First-principles data

Calculations on Y2Hf4Ga3N3(110) (space group Cmcm, #63) with r²SCAN yield a surface energy σ of 1.75 J/m².
Calculations on BeGeN2(210) (space group Pna2_1, #33) with r²SCAN (remark: may be polar) yield a surface energy σ of 2.33 J/m².